Computed values

Crystal; Space group; Functional; ⟨ωp⟩ [eV]
monoclinic Rh4 Si3 Sr1; No. 11; r²SCAN, from the Fermi surface; 3.03
Sc2SeS; R-3m; r²SCAN, from the Fermi surface; 3.86